First-principles data

Crystal & Space group & Functional & C adsorption energy from a machine-learned potential (geometry optimized with that potential, not DFT) [eV] & O adsorption energy from a machine-learned potential (geometry optimized with that potential, not DFT) [eV] & Adsorption energy of C relative to that of O from a machine-learned potential, on a structure relaxed with that potential rather than DFT [eV] \\
\hline
PtNiSi2(111) slab & P21/m & learned potential, on a structure that it relaxed and DFT didn't & 2.79 & -1.19 & 3.99 \\